At the r2SCAN level, Zr6MoZn5 in Cmmm, No. 65 shows an average volume per atom of 18.5 Å^3/atom.